[PET-OMat-S (machine-learned potential)] tetragonal PdPbBN (space group #129) (remark: without LO-TO splitting): highest optical phonon frequency at Γ = 1275 cm^-1
[PET-OMat-S (machine-learned potential)] Cd4SnSe5 (space group R-3m) (remark: without LO-TO splitting): highest optical phonon frequency at Γ = 157 cm^-1